Simulation summary

Sc6SbO12 in R-3 by r²SCAN => rms vibrational amplitude of scandium along a single axis at T = 0 K 0.044 Å, rms vibrational amplitude of antimony along a single axis at T = 0 K 0.029 Å, rms vibrational amplitude of oxygen along a single axis at T = 0 K 0.056 Å
zinc blende Ge0.5Si0.5 by r²SCAN => powder d_eff 4.85 pm/V, maximum second-order NLO coefficient d for co-polarized fundamental and SH waves 6.62 pm/V, index of refraction 3.597, Miller's delta 0.003 pm/V
SiSe2 in I4/mcm, no. 140, n-type conduction by HSE06 + SOC => thermopower at 300 K for a doping level of 1e+18 cm⁻³ -418 uV/K, thermopower at 300 K for a doping level of 1e+19 cm⁻³ -227 uV/K, thermopower at 300 K for a doping level of 1e+20 cm⁻³ -76 uV/K, thermopower at 300 K for a doping level of 1e+21 cm⁻³ -58 uV/K
Ag2SiSe3 in Cmc2_1, no. 36, p-type transport by HSE06 + SOC => thermopower at 600 K for a doping level of 1e+18 cm⁻³ 586 uV/K, thermopower at 600 K for a doping level of 1e+19 cm⁻³ 389 uV/K, thermopower at 600 K for a doping level of 1e+20 cm⁻³ 199 uV/K, thermopower at 600 K for a doping level of 1e+21 cm⁻³ 78 uV/K
BaCu2RhF8 in C2/m, no. 12 by r²SCAN (remark: has imaginary modes) => most negative vibrational frequency of the lattice -55 1/cm
PrBi2O4Br in P4/mmm, no. 123 by r²SCAN => vibrational contribution to the free energy at 50 K 44 meV/atom, vibrational contribution to the free energy at 100 K 41 meV/atom, vibrational contribution to the free energy at 200 K 24 meV/atom, vibrational contribution to the free energy at 298 K -2 meV/atom, vibrational contribution to the free energy at 600 K -121 meV/atom, vibrational contribution to the free energy at 1000 K -337 meV/atom
MgGa2SiAs4 in I-42m, no. 121 by r²SCAN (remark: signs depend on the cell's orientation) => linear electrooptic coefficient r63 (electronic only) 3.68 pm/V, linear electrooptic coefficient r41 (electronic only) 3.56 pm/V
MgBeSi2As4 in I-4, no. 82, T = 300 K by r²SCAN => frequency at 50% cumulative lattice thermal conductivity 63 1/cm, frequency at 90% cumulative lattice thermal conductivity 130 1/cm
CsRb2Au3Sb2 in R-3m, no. 166 by r2SCAN+rVV10 => average vibrational frequency of the cesium atoms 47 1/cm, average vibrational frequency of the rubidium atoms 75 1/cm, average vibrational frequency of the gold atoms 60 1/cm, average vibrational frequency of the antimony atoms 118 1/cm
RuBi4I2 in I4/m by HSE06 + SOC => thermopower S (undoped, a direction, 600 K) -490 uV/K, thermopower S (undoped, a direction, 900 K) -383 uV/K, intrinsic c-axis thermopower at 600 K -459 uV/K, intrinsic c-axis thermopower at 900 K -358 uV/K
Co2GeO3 in P-1, at 300 K by r2SCAN+U => κ_lat 4.5 W/m·K, κ_L (isotopically pure) 4.6 W/m·K, lattice thermal conductivity including grain-boundary scattering (100 nm grains) 3.1 W/m·K, lattice thermal diffusivity 1.7 mm²/s, C_V/V 2.71 MJ/(m³ K), heat-capacity-weighted anharmonic linewidth-to-frequency ratio in percent 2.9
GaSnMoO6 in P4_2nm, no. 102 by r2SCAN+U => Ga c-axis RMS displacement at 298 K 0.056 Å, rms thermal displacement of Ga atoms normal to the c axis at 298 K 0.065 Å, Sn c-axis RMS displacement at 298 K 0.051 Å, rms thermal displacement of Sn atoms normal to the c axis at 298 K 0.057 Å, Mo c-axis RMS displacement at 298 K 0.049 Å, rms thermal displacement of Mo atoms normal to the c axis at 298 K 0.054 Å
SrLaCuS3 in Pnma, no. 62 by r²SCAN => vibrational contribution to the free energy at 50 K 31 meV/atom, vibrational contribution to the free energy at 100 K 27 meV/atom, vibrational contribution to the free energy at 200 K 8 meV/atom, vibrational contribution to the free energy at 298 K -22 meV/atom, vibrational contribution to the free energy at 600 K -157 meV/atom, vibrational contribution to the free energy at 1000 K -395 meV/atom
Ca5Al2P6 in Pbam, no. 55 by HSE06 + SOC => intrinsic Seebeck coefficient at 600 K with DOS scattering -589 uV/K, intrinsic Seebeck coefficient at 900 K with DOS scattering -261 uV/K
Cu2HgSnTe4 in I-42m, electrons by r2SCAN + SOC (remark: The undoped crystal's own electrons and holes change the coefficient by 10 μV/K or more up to 10¹⁹ per cm³ at 300 K, up to 10²⁰ at 600 K and up to 10²⁰ at 900 K, and the second set's often at heavier doping and lower temperature too. Those values hang on the overlap, and on giving electrons and holes the same relaxation time. r2SCAN can close a real gap. HSE06 gives these bands a gap of 0.19 eV) => thermopower at 900 K for a doping level of 1e+18 cm⁻³ -24 uV/K, thermopower at 900 K for a doping level of 1e+19 cm⁻³ -29 uV/K, thermopower at 900 K for a doping level of 1e+20 cm⁻³ -64 uV/K, thermopower at 900 K for a doping level of 1e+21 cm⁻³ -49 uV/K
Cs3Mo4O4(PO4)3 in P1, at 300 K by r2SCAN+U => C_V/V 1.50 MJ/(m³ K)